First-principles data

Ta3SeBr7 (P3m1) by r²SCAN+rVV10 shifted to the HSE06 gap → ordinary-ray index of refraction at a wavelength of 589 nm 2.33, refractive index n$_c$ at 589 nm 2.76